First-principles data

| formula | space group | functional | E_onset (α = 10 μm⁻¹) [eV] | reflectivity R(λ = 589 nm) [%] | n(589 nm) | optical constant k at λ = 589 nm | n(193 nm) | optical constant k at λ = 193 nm |
|---|---|---|---|---|---|---|---|---|
| Co1 Cu2 I4 | Fmm2, no. 42 | HLE16 | 1.150 | 11.74 | 1.750 | 0.607 | 2.169 | 0.766 |